Within HSE06, the (100) facet of AgNiO2 (silver nickelate) [C2/m] (slab thickness = 15.6 Å) (remark: doubtful: this k-mesh is coarse for a metal) is found to have an E_vac − E_CBM of 5.03 eV.
Within HSE06, a sheet of O3 Sn1 Zr1 [R-3] (3L) is found to have an E_vac − E_CBM of 2.29 eV.